Simulation summary

According to PET-OMat-S (machine-learned potential), NbTaSc2N4 (P-6m2) has a formation energy of -1.69 eV/atom.
At the r²SCAN level, Nb7TiN8 (Pmm2) shows a formation energy of -1.42 eV/atom.